Simulation summary

Formula & Theory & Remark & Result \\
\hline
1L α-In2Se3 (tetrahedral In down) in contact with Mo(110) & r2SCAN+rVV10 & the sheet didn't stay whole & unrelaxed work of separation W_sep 5.141 J/m²; interlayer distance 1.944 angstrom; WF of the contact 4.677 eV; change in vacuum level upon adsorption of the 2D material 0.930 eV \\
Pnna GeAsSe(001)/Pnma GeSe(100) & r2SCAN+rVV10 with HSE06 band edges & - & E_v(film) - E_v(substrate) -1.09 eV; E_c(film) - E_c(substrate) -0.14 eV \\